Simulation summary

harmonic transition-state theory on RPBE//rev-vdW-DF2 predicts that the H-transfer step from adsorbed CH3N to the Mo(111) surface, CH3N* → CH2N* + H* has a log10 of the forward rate constant in s⁻¹ at 200 °C of 8.0, a log10 of the forward rate constant in s⁻¹ at 300 °C of 8.7, a log10 of the forward rate constant in s⁻¹ at 400 °C of 9.2 and a log10 of the backward rate constant in site⁻¹ s⁻¹ at 300 °C and unit coverages of 6.3. harmonic transition-state theory on r²SCAN+rVV10//rev-vdW-DF2 gives the reaction Ir(cyclo[CCHCHCHCH])(CH2CHCHCH2)* → Ir(CH2CHCHCH2)* + cyclo[CCHCHCHCH]* on Ir(111) (remark: the same calculation in rev-vdW-DF2 missed its lab check on barriers; the saddle has no imaginary mode on a rigid slab) a log10 of the forward rate constant in s⁻¹ at 200 °C of -0.5, a log10 of the forward rate constant in s⁻¹ at 300 °C of 1.9, a log10 of the forward rate constant in s⁻¹ at 400 °C of 3.7 and a log10 of the backward rate constant in site⁻¹ s⁻¹ at 300 °C and unit coverages of 8.7. harmonic transition-state theory on RPBE//rev-vdW-DF2 predicts that the reaction RuCp2* → Ru(cyclo[CCHCHCHCH])(Cp)* + H* on Ru(0001) precovered with 1.3 (Cp) per nm² (1.59 nm² cell) (remark: may be too fast, as any rise to the separated fragments isn't counted; the reactant is unbound in this method, so this means little) has a log10 of the forward rate constant in s⁻¹ at 200 °C of 6.5, a log10 of the forward rate constant in s⁻¹ at 300 °C of 7.6 and a log10 of the forward rate constant in s⁻¹ at 400 °C of 8.4. harmonic transition-state theory on r²SCAN+rVV10//rev-vdW-DF2 gives the reaction BO* → B* + O* on Si-terminated tetragonal MoSi2(112) (remark: the same calculation in rev-vdW-DF2 missed its lab check on barriers; a lower path, on which other bonds change too, may exist) a log10 of the forward rate constant in s⁻¹ at 200 °C of -5.8, a log10 of the forward rate constant in s⁻¹ at 300 °C of -2.6 and a log10 of the forward rate constant in s⁻¹ at 400 °C of -0.2. harmonic transition-state theory on r²SCAN+rVV10//rev-vdW-DF2 predicts that the reaction SiH4* + Cl* → SiH3* + HCl* on Ru/Si-terminated CsCl-type RuSi(110) (remark: the same calculation in rev-vdW-DF2 missed its lab check on barriers; no saddle was found on the path) has a base-10 logarithm of the per-site forward rate constant in s⁻¹ at 200 °C and unit coverages of 5.4, a base-10 logarithm of the per-site forward rate constant in s⁻¹ at 300 °C and unit coverages of 7.0, a base-10 logarithm of the per-site forward rate constant in s⁻¹ at 400 °C and unit coverages of 8.1 and a log10 of the backward rate constant in site⁻¹ s⁻¹ at 300 °C and unit coverages of 13.1. harmonic transition-state theory on optB88-vdW//rev-vdW-DF2 predicts that the Rh(211) surface reaction cyclo[C(CO)CHCHCHCH](ad) → cyclo[CCHCHCHCH](ad) + CO(ad) (remark: the same calculation in rev-vdW-DF2 missed its lab check on barriers) has a log10 of the forward rate constant in s⁻¹ at 200 °C of 6.5, a log10 of the forward rate constant in s⁻¹ at 300 °C of 7.8, a log10 of the forward rate constant in s⁻¹ at 400 °C of 8.7, a log10 of the backward rate constant in site⁻¹ s⁻¹ at 300 °C and unit coverages of 0.4 and a log10 of the reaction probability per gas-surface collision at 300 °C of 0.0. harmonic transition-state theory on r²SCAN+rVV10//rev-vdW-DF2 gives MoOBr3* decomposition to MoBr3* + O* over Mo/N-terminated β-Mo2N(001) (remark: the same calculation in rev-vdW-DF2 missed its lab check on barriers; a much lower path may exist; a reactant or product has no intact minimum) a log10 of the forward rate constant in s⁻¹ at 200 °C of -1.1, a log10 of the forward rate constant in s⁻¹ at 300 °C of 1.4 and a log10 of the forward rate constant in s⁻¹ at 400 °C of 3.2. harmonic transition-state theory on r²SCAN+rVV10//rev-vdW-DF2 predicts that the surface reaction AlH2(Me-amd)(ads) → AlH2(ads) + Me-amd(ads) on Al/Co-terminated CoAl(110) (Me-amd: N,N'-dimethylacetamidinate) (remark: the same calculation in rev-vdW-DF2 missed its lab check on barriers; the path may rise further; a much lower path may exist; only an estimate, as no saddle converged; the slab's lower magnetic state isn't used) has a log10 of the forward rate constant in s⁻¹ at 200 °C of -4.7, a log10 of the forward rate constant in s⁻¹ at 300 °C of -2.2, a log10 of the forward rate constant in s⁻¹ at 400 °C of -0.5, a log10 of the backward rate constant in site⁻¹ s⁻¹ at 300 °C and unit coverages of 6.5 and a log10 of the reaction probability per gas-surface collision at 300 °C of 0.0. harmonic transition-state theory on r²SCAN+rVV10//rev-vdW-DF2 predicts that the reaction Ti(N(CH3)2)2(NH3)* → Ti(N(CH3)2)(NH3)* + N(CH3)2* on N/Ti-terminated TiN(100) (remark: the same calculation in rev-vdW-DF2 missed its lab check on barriers; a lower path, on which other bonds change too, may exist) has a log10 of the forward rate constant in s⁻¹ at 200 °C of -5.3, a log10 of the forward rate constant in s⁻¹ at 300 °C of -2.1, a log10 of the forward rate constant in s⁻¹ at 400 °C of 0.2 and a log10 of the backward rate constant in site⁻¹ s⁻¹ at 300 °C and unit coverages of 8.6. harmonic transition-state theory on optB88-vdW//rev-vdW-DF2 gives SiClF_ad → SiCl_ad + F_ad on IrSi (011) (Si-terminated, axes b < a < c) (remark: the same calculation in rev-vdW-DF2 missed its lab check on barriers) a log10 of the forward rate constant in s⁻¹ at 200 °C of 8.3, a log10 of the forward rate constant in s⁻¹ at 300 °C of 9.1, a log10 of the forward rate constant in s⁻¹ at 400 °C of 9.6 and a log10 of the backward rate constant in site⁻¹ s⁻¹ at 300 °C and unit coverages of 9.7. harmonic transition-state theory on RPBE//rev-vdW-DF2 gives surface-mediated loss of the CH3NC(CH3)NCH2 ligand, Ni(CH3NC(CH3)NCH2)* → Ni* + CH3NC(CH3)NCH2*, on Al/Ni-terminated NiAl(110) a log10 of the forward rate constant in s⁻¹ at 200 °C of 3.8, a log10 of the forward rate constant in s⁻¹ at 300 °C of 5.4, a log10 of the forward rate constant in s⁻¹ at 400 °C of 6.5 and a log10 of the backward rate constant in site⁻¹ s⁻¹ at 300 °C and unit coverages of 8.1. harmonic transition-state theory on optB88-vdW//rev-vdW-DF2 predicts that SiCl2F_ad → SiCl2_ad + F_ad on PtSi (011) (Si-terminated, axes b < a < c) (remark: the same calculation in rev-vdW-DF2 missed its lab check on barriers) has a log10 of the forward rate constant in s⁻¹ at 200 °C of 5.8, a log10 of the forward rate constant in s⁻¹ at 300 °C of 7.0, a log10 of the forward rate constant in s⁻¹ at 400 °C of 7.8 and a log10 of the backward rate constant in site⁻¹ s⁻¹ at 300 °C and unit coverages of 5.1. harmonic transition-state theory on r²SCAN+rVV10//rev-vdW-DF2 gives the reaction Cu(vtms)* → Cu* + vtms* on Al-terminated θ-CuAl2(001) (vtms: vinyltrimethylsilane, SiC5H12) (remark: the same calculation in rev-vdW-DF2 missed its lab check on barriers; the saddle has no imaginary mode on a rigid slab; the surface itself rearranges) a log10 of the forward rate constant in s⁻¹ at 200 °C of 7.8, a log10 of the forward rate constant in s⁻¹ at 300 °C of 8.5 and a log10 of the forward rate constant in s⁻¹ at 400 °C of 8.9. harmonic transition-state theory on RPBE//rev-vdW-DF2 gives the reaction SiH2Cl* → SiH2* + Cl* on Ni-terminated δ-Ni2Si(100) (axes b < a < c) a log10 of the forward rate constant in s⁻¹ at 200 °C of 7.4, a log10 of the forward rate constant in s⁻¹ at 300 °C of 8.4, a log10 of the forward rate constant in s⁻¹ at 400 °C of 9.0 and a log10 of the backward rate constant in site⁻¹ s⁻¹ at 300 °C and unit coverages of 10.7. harmonic transition-state theory on optB88-vdW//rev-vdW-DF2 predicts that the reaction cyclo[CCHCHCHCH]* → cyclo[CCCHCHCH]* + H* on Si-terminated Mo3Si(110) (remark: the same calculation in rev-vdW-DF2 missed its lab check on barriers) has a log10 of the forward rate constant in s⁻¹ at 200 °C of 3.1, a log10 of the forward rate constant in s⁻¹ at 300 °C of 4.9, a log10 of the forward rate constant in s⁻¹ at 400 °C of 6.2 and a log10 of the backward rate constant in site⁻¹ s⁻¹ at 300 °C and unit coverages of 8.6. harmonic transition-state theory on rev-vdW-DF2 gives the SiI3(a) → SiI2(a) + I(a) step on the C49-TiSi2(021) slab terminated by Si (bulk cell with a < c < b) (remark: this method missed its lab check on barriers; the surface itself rearranges; an adsorbate has partly split; DFT didn't follow the whole path; the saddle is mainly another motion than the bond's breaking) a log10 of the forward rate constant in s⁻¹ at 200 °C of 12.1, a log10 of the forward rate constant in s⁻¹ at 300 °C of 12.1 and a log10 of the forward rate constant in s⁻¹ at 400 °C of 12.1.